compound, symmetry, system, method, remark, electron effective mass m* [mₑ]
InAl4Sb5, I-4m2, -, DFT-r2SCAN, -, 0.28
ZnSnWO6, P-31c, -, DFT-PBEsol, -, 1.14
GeBiSbTe4, Pm, -, DFT (LDA), doubtful: the gap is so narrow that the bands may be inverted, 0.16
CaMgP2Se6, R3, -, MGGAC, -, 0.71
YGaI4, C2/m, -, TASK, doubtful, 1.25
KNaGe2As2, P3m1, -, TASK, -, 0.30
Al5P4Sb, I-4, -, DFT-r2SCAN, doubtful, 0.32
PbZnTe2, P3m1, "2D form, number of layers: 1", HSE06+D3, -, 0.14